In experiments on CdO (Fm-3m), the bulk modulus is 140 GPa. We ran PBE on CdO (Fm-3m) and found that its bulk modulus K is 127 GPa.